First-principles data

At the HSE06 level, Fe on Hf's site in monoclinic HfO2 (space group P21/c) (charge -2, spin 2, about C1 symmetry, nucleus: O with 2 Hf at 1.98 to 2.05 Å and 1 Fe at 2.09 Å, 2.09 Å from the atom with the most spin) shows a ¹⁷O principal hyperfine coupling constant (smallest in magnitude) of -7.84 MHz, an oxygen-17 hyperfine interaction tensor eigenvalue with the middle absolute value of -9.14 MHz, a ¹⁷O A-tensor eigenvalue of largest magnitude of -13.0 MHz and a core contribution to the ¹⁷O Fermi contact term of 0.90 MHz. According to HSE06, interstitial Fe in alpha-Al2O3 (space group R-3c) (charge +3, spin 1/2, about Ci symmetry, nucleus: O with 1 Fe at 1.88 Å and 4 Al at 1.91 to 2.16 Å, 1.88 Å from the atom with the most spin, mean of 2 alike) has a ¹⁷O principal hyperfine coupling constant (smallest in magnitude) of 2.95 MHz, an oxygen-17 hyperfine interaction tensor eigenvalue with the middle absolute value of 7.70 MHz, a ¹⁷O A-tensor eigenvalue of largest magnitude of -9.91 MHz and a core contribution to the ¹⁷O Fermi contact term of 1.00 MHz.